Relaxed structures from a DFT study of interstitial Be at the Lomer edge dislocation in Si (Fd-3m)

They can include metastable forms and reference structures, such as a clean host or a free molecule. Learned potentials proposed many of the starting structures, and made any amorphous part.

The defect in the dipole's cell (BeSi560, charge +2, net moment 0.3 μB), relaxed in r2SCAN:
561
Lattice="19.118 -19.3038 -1.9265 19.1181 19.3038 1.9234 0 0 15.3992" pbc="T T T"
Si 19.199 -17.252 -0.001
Si 21.214 -15.869 -0.003
Si 17.385 -15.845 -0.003
Si 15.896 -11.681 -0.002
Si 19.629 -11.743 -0.003
Si 23.47 -11.736 -0.003
Si 12.125 -11.558 -0.001
Si 25.45 -10.374 -0.002
Si 14.048 -10.294 -0.003
Si 17.785 -10.319 -0.003
Si 21.552 -10.349 -0.003
Si 8.277 -6.471 0
Si 12.117 -6.473 -0.001
Si 15.828 -6.309 -0.003
Si 19.533 -6.191 -0.006
Si 23.401 -6.175 -0.003
Si 27.37 -6.055 0.002
Si 31.282 -6.04 -0.002
Si 10.196 -5.236 -0.002
Si 6.492 -5.019 0
Si 13.9 -5.022 -0.002
Si 17.58 -4.813 -0.002
Si 21.404 -4.806 -0.002
Si 25.31 -4.773 0.008
Si 33.339 -4.74 -0.001
Si 29.322 -4.582 0
Si 9.007 -1.242 -0.002
Si 11.387 -1.243 -0.001
Si 5.417 -0.763 0
Si 14.973 -0.763 -0.001
Si 1.545 -0.708 0
Si 18.833 -0.701 0.005
Si 22.672 -0.654 0.034
Si 35.906 -0.667 -0.002
Si 26.704 -0.575 0.012
Si 31.966 -0.55 -0.001
Si 18.846 -18.593 1.923
Si 17.58 -14.489 1.923
Si 21.396 -14.499 1.922
Si 19.531 -13.11 1.922
Si 23.396 -13.138 1.922
Si 15.825 -12.993 1.923
Si 10.193 -9.016 1.925
Si 14.051 -9.01 1.923
Si 17.786 -8.981 1.921
Si 21.552 -8.958 1.922
Si 25.452 -8.939 1.923
Si 29.318 -8.934 1.925
Si 8.262 -7.745 1.924
Si 12.124 -7.748 1.923
Si 15.895 -7.622 1.922
Si 19.632 -7.559 1.921
Si 23.471 -7.575 1.924
Si 27.383 -7.495 1.928
Si 10.198 -3.991 1.923
Si 6.59 -3.719 1.925
Si 13.807 -3.721 1.923
Si 17.39 -3.457 1.922
Si 21.22 -3.43 1.917
Si 25.193 -3.364 1.922
Si 33.466 -3.343 1.924
Si 29.329 -3.125 1.927
Si 8.51 -2.474 1.923
Si 11.886 -2.475 1.924
Si 4.99 -2.094 1.925
Si 15.403 -2.095 1.923
Si 19.199 -2.047 1.924
Si 23.09 -2.044 1.931
Si 35.569 -2.019 1.923
Si 27.084 -1.915 1.938
Si 31.572 -1.897 1.925
Si 7.941 1.896 1.924
Si 12.446 1.897 1.924
Si 3.941 2.021 1.924
Si 16.442 2.027 1.926
Si 20.285 2.069 1.937
Si 24.069 2.11 1.926
Si 34.518 2.097 1.922
Si 27.621 2.469 1.925
Si 30.999 2.478 1.926
Si 10.193 3.112 1.924
Si 6.045 3.343 1.923
Si 14.338 3.347 1.925
Si 18.274 3.452 1.928
Si 22.089 3.48 1.922
Si 25.696 3.71 1.918
Si 32.92 3.723 1.923
Si 29.306 3.99 1.923
Si 8.259 7.48 1.924
Si 12.131 7.482 1.925
Si 16.034 7.575 1.926
Si 19.869 7.579 1.932
Si 23.612 7.628 1.925
Si 27.375 7.744 1.923
Si 10.196 8.923 1.925
Si 14.055 8.936 1.925
Si 17.947 8.968 1.928
Si 21.721 8.99 1.925
Si 25.455 9.014 1.924
Si 29.308 9.009 1.921
Si 23.684 12.998 1.925
Si 16.113 13.139 1.925
Si 19.978 13.114 1.925
Si 18.112 14.501 1.925
Si 21.928 14.493 1.925
Si 19.2 -17.252 3.848
Si 21.214 -15.869 3.847
Si 17.385 -15.845 3.847
Si 15.897 -11.679 3.848
Si 19.629 -11.742 3.847
Si 23.469 -11.735 3.847
Si 12.125 -11.558 3.849
Si 25.45 -10.373 3.848
Si 14.049 -10.293 3.848
Si 17.786 -10.317 3.847
Si 21.552 -10.348 3.847
Si 8.277 -6.471 3.849
Si 12.117 -6.473 3.848
Si 15.828 -6.309 3.847
Si 19.534 -6.189 3.845
Si 23.399 -6.171 3.847
Si 27.359 -6.044 3.849
Si 31.28 -6.04 3.85
Si 10.197 -5.235 3.848
Si 6.492 -5.019 3.849
Si 13.9 -5.023 3.847
Si 17.58 -4.813 3.847
Si 21.403 -4.803 3.846
Si 33.337 -4.739 3.849
Si 9.007 -1.242 3.848
Si 11.388 -1.243 3.849
Si 5.417 -0.763 3.85
Si 14.975 -0.763 3.848
Si 18.845 -0.707 3.85
Si 22.721 -0.666 3.845
Si 35.904 -0.667 3.848
Si 26.67 -0.55 3.848
Si 31.962 -0.546 3.849
Si 7.548 0.547 3.849
Si 12.843 0.548 3.849
Si 3.604 0.669 3.849
Si 16.782 0.672 3.848
Si 20.654 0.712 3.848
Si 24.531 0.759 3.843
Si 34.093 0.766 3.847
Si 30.504 1.243 3.849
Si 10.194 4.572 3.849
Si 6.171 4.74 3.849
Si 14.216 4.743 3.85
Si 25.6 5.015 3.845
Si 33.016 5.023 3.848
Si 29.31 5.236 3.848
Si 8.232 6.034 3.849
Si 12.155 6.036 3.85
Si 23.678 6.312 3.848
Si 27.384 6.465 3.845
Si 31.229 6.472 3.847
Si 21.724 10.325 3.85
Si 25.457 10.296 3.85
Si 14.058 10.371 3.85
Si 19.878 11.746 3.85
Si 23.612 11.686 3.849
Si 22.124 15.849 3.85
Si 20.309 17.255 3.848
Si 25.296 -4.752 3.853
Si 29.32 -4.581 3.852
Si 1.545 -0.707 3.85
Si 28.123 1.24 3.85
Si 18.103 4.817 3.853
Si 21.92 4.826 3.854
Si 16.104 6.174 3.851
Si 19.967 6.204 3.851
Si 17.952 10.356 3.852
Si 16.035 11.74 3.851
Si 12.133 11.818 3.85
Si 18.295 15.871 3.85
Si 18.846 -18.593 5.773
Si 17.58 -14.489 5.772
Si 21.396 -14.499 5.772
Si 19.53 -13.11 5.772
Si 23.396 -13.138 5.772
Si 15.826 -12.992 5.772
Si 10.193 -9.015 5.774
Si 14.052 -9.009 5.773
Si 17.787 -8.979 5.772
Si 21.552 -8.956 5.772
Si 25.451 -8.938 5.772
Si 29.316 -8.932 5.772
Si 8.262 -7.745 5.773
Si 12.125 -7.748 5.773
Si 15.896 -7.621 5.772
Si 19.633 -7.556 5.772
Si 23.471 -7.573 5.772
Si 27.38 -7.491 5.772
Si 10.198 -3.991 5.773
Si 6.59 -3.719 5.774
Si 13.806 -3.722 5.772
Si 17.388 -3.458 5.772
Si 21.215 -3.435 5.772
Si 25.168 -3.348 5.772
Si 33.464 -3.342 5.773
Si 29.318 -3.115 5.773
Si 8.51 -2.474 5.773
Si 11.886 -2.476 5.773
Si 4.99 -2.094 5.774
Si 15.402 -2.096 5.773
Si 19.198 -2.052 5.773
Si 23.06 -2.027 5.773
Si 35.567 -2.019 5.772
Si 27.061 -1.9 5.773
Si 31.568 -1.896 5.773
Si 7.942 1.896 5.774
Si 12.448 1.896 5.774
Si 3.941 2.021 5.774
Si 16.447 2.024 5.773
Si 20.305 2.056 5.773
Si 24.1 2.1 5.773
Si 34.519 2.097 5.772
Si 27.622 2.475 5.773
Si 31 2.477 5.774
Si 10.194 3.111 5.774
Si 6.045 3.343 5.773
Si 14.342 3.345 5.774
Si 18.286 3.441 5.774
Si 22.113 3.463 5.774
Si 25.7 3.719 5.774
Si 32.92 3.723 5.772
Si 29.31 3.991 5.773
Si 8.258 7.481 5.774
Si 12.132 7.482 5.774
Si 16.033 7.577 5.774
Si 19.874 7.572 5.774
Si 23.611 7.625 5.774
Si 27.374 7.739 5.773
Si 10.196 8.922 5.775
Si 14.055 8.937 5.774
Si 17.951 8.964 5.774
Si 21.722 8.988 5.774
Si 25.454 9.011 5.773
Si 29.306 9.007 5.772
Si 23.684 12.999 5.774
Si 16.111 13.141 5.775
Si 19.978 13.114 5.775
Si 18.112 14.501 5.775
Si 21.928 14.494 5.774
Si 19.199 -17.252 7.698
Si 21.214 -15.869 7.696
Si 17.385 -15.845 7.696
Si 15.897 -11.679 7.698
Si 19.629 -11.742 7.697
Si 23.469 -11.735 7.697
Si 12.126 -11.558 7.7
Si 25.45 -10.373 7.697
Si 14.049 -10.293 7.698
Si 17.786 -10.317 7.697
Si 21.552 -10.348 7.696
Si 8.277 -6.471 7.699
Si 12.117 -6.473 7.697
Si 15.828 -6.309 7.698
Si 19.534 -6.189 7.7
Si 23.399 -6.171 7.697
Si 27.359 -6.044 7.695
Si 31.28 -6.04 7.695
Si 10.196 -5.236 7.698
Si 6.492 -5.018 7.699
Si 13.9 -5.022 7.697
Si 17.581 -4.813 7.697
Si 21.403 -4.803 7.699
Si 25.296 -4.752 7.692
Si 33.338 -4.74 7.697
Si 29.32 -4.581 7.693
Si 9.007 -1.242 7.698
Si 11.388 -1.243 7.698
Si 5.417 -0.763 7.7
Si 14.975 -0.763 7.697
Si 1.544 -0.708 7.7
Si 18.845 -0.707 7.697
Si 22.721 -0.666 7.701
Si 35.904 -0.667 7.697
Si 26.669 -0.55 7.698
Si 31.962 -0.546 7.697
Si 7.548 0.547 7.698
Si 12.843 0.548 7.698
Si 3.604 0.669 7.698
Si 16.781 0.672 7.698
Si 20.654 0.712 7.698
Si 24.531 0.759 7.703
Si 34.094 0.766 7.696
Si 28.123 1.24 7.695
Si 30.504 1.243 7.698
Si 10.194 4.572 7.698
Si 6.171 4.74 7.698
Si 14.216 4.742 7.698
Si 18.103 4.817 7.694
Si 21.92 4.826 7.694
Si 25.599 5.015 7.701
Si 33.017 5.024 7.697
Si 29.31 5.236 7.698
Si 8.232 6.034 7.699
Si 12.155 6.035 7.698
Si 16.104 6.174 7.697
Si 19.967 6.204 7.697
Si 23.678 6.312 7.699
Si 27.384 6.465 7.701
Si 31.23 6.472 7.698
Si 21.724 10.325 7.698
Si 25.457 10.297 7.697
Si 14.059 10.369 7.699
Si 17.952 10.356 7.697
Si 16.035 11.739 7.698
Si 19.878 11.746 7.699
Si 23.612 11.686 7.698
Si 12.134 11.816 7.699
Si 22.124 15.849 7.699
Si 18.294 15.871 7.7
Si 20.308 17.255 7.698
Si 18.847 -18.594 9.622
Si 17.579 -14.489 9.622
Si 21.396 -14.499 9.621
Si 19.53 -13.11 9.621
Si 23.396 -13.138 9.621
Si 15.825 -12.992 9.622
Si 10.194 -9.012 9.624
Si 14.052 -9.009 9.623
Si 17.786 -8.981 9.623
Si 21.552 -8.958 9.622
Si 25.452 -8.939 9.622
Si 29.318 -8.934 9.62
Si 8.262 -7.744 9.623
Si 12.126 -7.746 9.622
Si 15.896 -7.621 9.622
Si 19.632 -7.559 9.623
Si 23.471 -7.575 9.62
Si 27.383 -7.495 9.617
Si 10.198 -3.991 9.623
Si 6.59 -3.719 9.624
Si 13.807 -3.721 9.622
Si 17.39 -3.457 9.622
Si 21.22 -3.429 9.628
Si 25.193 -3.364 9.622
Si 33.467 -3.344 9.622
Si 29.33 -3.125 9.617
Si 8.51 -2.474 9.622
Si 11.886 -2.475 9.623
Si 4.99 -2.094 9.624
Si 15.403 -2.095 9.622
Si 19.199 -2.047 9.622
Si 23.09 -2.043 9.614
Si 35.569 -2.019 9.622
Si 27.084 -1.915 9.607
Si 31.572 -1.897 9.62
Si 7.941 1.896 9.623
Si 12.446 1.897 9.623
Si 3.941 2.021 9.623
Si 16.442 2.027 9.62
Si 20.285 2.069 9.609
Si 24.069 2.11 9.621
Si 34.518 2.097 9.621
Si 27.621 2.469 9.621
Si 30.999 2.478 9.621
Si 10.193 3.112 9.623
Si 6.045 3.343 9.623
Si 14.338 3.346 9.623
Si 18.274 3.452 9.619
Si 22.089 3.48 9.626
Si 25.696 3.71 9.629
Si 32.92 3.723 9.621
Si 29.306 3.99 9.623
Si 8.258 7.481 9.623
Si 12.132 7.482 9.622
Si 16.034 7.574 9.623
Si 19.869 7.579 9.616
Si 23.612 7.628 9.622
Si 27.375 7.744 9.624
Si 10.196 8.922 9.622
Si 14.056 8.936 9.623
Si 17.947 8.968 9.62
Si 21.721 8.99 9.623
Si 25.455 9.014 9.622
Si 29.308 9.009 9.623
Si 23.684 12.998 9.623
Si 16.112 13.14 9.623
Si 19.978 13.114 9.624
Si 18.111 14.501 9.624
Si 21.928 14.493 9.624
Si 19.199 -17.252 11.548
Si 21.214 -15.869 11.546
Si 17.384 -15.845 11.546
Si 15.895 -11.681 11.548
Si 19.629 -11.743 11.546
Si 23.47 -11.736 11.546
Si 12.125 -11.558 11.549
Si 25.45 -10.374 11.546
Si 10.19 -10.292 11.548
Si 14.049 -10.294 11.547
Si 17.785 -10.319 11.547
Si 21.552 -10.349 11.546
Si 8.277 -6.47 11.549
Si 12.117 -6.472 11.548
Si 15.828 -6.309 11.547
Si 23.401 -6.175 11.548
Si 27.37 -6.055 11.542
Si 31.282 -6.041 11.547
Si 10.196 -5.235 11.548
Si 6.492 -5.018 11.549
Si 13.9 -5.022 11.547
Si 17.581 -4.813 11.547
Si 21.404 -4.806 11.547
Si 25.31 -4.773 11.536
Si 33.339 -4.74 11.547
Si 29.322 -4.582 11.545
Si 9.007 -1.242 11.547
Si 11.387 -1.243 11.548
Si 5.417 -0.763 11.549
Si 14.973 -0.763 11.547
Si 1.545 -0.708 11.55
Si 18.833 -0.701 11.542
Si 22.672 -0.654 11.513
Si 35.906 -0.668 11.547
Si 26.704 -0.575 11.534
Si 31.966 -0.55 11.547
Si 7.548 0.547 11.548
Si 12.841 0.549 11.548
Si 3.605 0.669 11.548
Si 16.775 0.678 11.548
Si 20.629 0.736 11.534
Si 24.589 0.748 11.524
Si 34.095 0.765 11.546
Si 28.136 1.232 11.538
Si 30.515 1.243 11.547
Si 10.194 4.572 11.548
Si 6.17 4.74 11.548
Si 14.214 4.743 11.548
Si 18.101 4.817 11.547
Si 21.9 4.856 11.534
Si 25.598 5.02 11.547
Si 33.016 5.024 11.546
Si 29.308 5.234 11.548
Si 8.232 6.034 11.548
Si 12.153 6.036 11.548
Si 16.102 6.174 11.549
Si 19.951 6.222 11.542
Si 23.676 6.319 11.55
Si 31.228 6.471 11.548
Si 21.723 10.326 11.548
Si 25.457 10.298 11.548
Si 14.059 10.37 11.548
Si 17.953 10.355 11.548
Si 16.036 11.738 11.548
Si 19.877 11.747 11.549
Si 23.612 11.687 11.548
Si 12.133 11.818 11.547
Si 22.124 15.848 11.549
Si 18.295 15.871 11.549
Si 20.309 17.255 11.548
Si 19.533 -6.191 11.55
Si 27.386 6.469 11.55
Si 18.846 -18.593 13.472
Si 17.579 -14.49 13.472
Si 21.396 -14.499 13.471
Si 19.53 -13.11 13.471
Si 23.396 -13.138 13.471
Si 15.825 -12.993 13.472
Si 10.194 -9.012 13.474
Si 14.052 -9.009 13.473
Si 17.785 -8.983 13.472
Si 21.552 -8.959 13.471
Si 25.453 -8.941 13.472
Si 29.319 -8.934 13.472
Si 8.262 -7.744 13.473
Si 12.126 -7.747 13.472
Si 15.896 -7.622 13.472
Si 19.631 -7.562 13.472
Si 23.473 -7.577 13.472
Si 27.384 -7.495 13.472
Si 10.198 -3.991 13.473
Si 6.59 -3.719 13.474
Si 13.806 -3.721 13.472
Si 17.386 -3.458 13.472
Si 21.18 -3.43 13.472
Si 25.216 -3.404 13.472
Si 33.467 -3.345 13.473
Si 29.327 -3.125 13.472
Si 8.51 -2.474 13.472
Si 11.885 -2.475 13.473
Si 4.99 -2.094 13.474
Si 15.4 -2.094 13.472
Si 23.1 -2.116 13.473
Si 19.18 -2.03 13.473
Si 35.569 -2.019 13.472
Si 27.077 -1.915 13.472
Si 31.572 -1.898 13.472
Be 23.627 0.038 13.472
Si 7.941 1.896 13.473
Si 12.446 1.897 13.473
Si 3.941 2.021 13.473
Si 16.442 2.029 13.473
Si 20.295 2.067 13.473
Si 34.518 2.096 13.471
Si 24.044 2.198 13.473
Si 27.637 2.444 13.472
Si 31.001 2.478 13.473
Si 10.193 3.112 13.473
Si 6.045 3.343 13.473
Si 14.337 3.349 13.473
Si 18.279 3.449 13.473
Si 22.051 3.539 13.473
Si 25.74 3.718 13.473
Si 32.921 3.725 13.471
Si 29.305 3.988 13.473
Si 8.259 7.48 13.473
Si 12.131 7.482 13.473
Si 16.033 7.575 13.473
Si 19.869 7.578 13.474
Si 23.609 7.631 13.473
Si 27.376 7.747 13.473
Si 10.196 8.923 13.473
Si 14.055 8.937 13.473
Si 17.947 8.968 13.474
Si 21.719 8.992 13.474
Si 25.454 9.015 13.473
Si 23.684 12.998 13.473
Si 16.113 13.139 13.474
Si 19.978 13.113 13.474
Si 18.112 14.501 13.474
Si 21.928 14.493 13.474
Si 7.548 0.547 15.398
Si 12.841 0.549 15.398
Si 3.605 0.669 15.398
Si 16.774 0.678 15.398
Si 20.63 0.735 15.411
Si 24.588 0.748 15.422
Si 34.095 0.765 15.396
Si 28.136 1.232 15.407
Si 30.515 1.243 15.399
Si 10.194 4.572 15.398
Si 6.171 4.74 15.398
Si 14.214 4.744 15.399
Si 18.1 4.817 15.4
Si 21.9 4.856 15.413
Si 25.598 5.021 15.399
Si 33.016 5.023 15.397
Si 29.308 5.234 15.397
Si 8.232 6.034 15.398
Si 12.153 6.036 15.399
Si 16.101 6.175 15.399
Si 19.951 6.222 15.406
Si 23.676 6.319 15.397
Si 27.386 6.469 15.395
Si 31.228 6.471 15.396
Si 21.723 10.326 15.4
Si 25.457 10.298 15.399
Si 14.059 10.37 15.399
Si 17.953 10.355 15.4
Si 16.036 11.739 15.399
Si 19.877 11.747 15.399
Si 23.612 11.687 15.398
Si 12.134 11.817 15.399
Si 22.124 15.848 15.399
Si 18.295 15.871 15.399
Si 20.309 17.255 15.398
